tetragonal LaMoNaO5 (No. 129) | DFT (PBEsol) | computed electronic band gap 2.96 eV
cubic germanium monosulfide (GeS) (No. 216) | optB88-vdW | total-energy difference E − E_Pnma 348.6 meV atom⁻¹